Compound  Case  Method  Remark  Height of the middle anion above the metals' mean at s = 2.19 Å [Å]  Height of the middle anion above the metals' mean at s = 2.45 Å [Å]
α-In2Se3-type In2SSe2 monolayer ordered Se-In-S-In-Se upward  homogeneous switching at fixed lattice constants, s = 0 with the fourfold metal on the lower side and the sixfold on the upper, s the path length over all atoms  r2SCAN+rVV10  not checked against measurements  0.07  0.00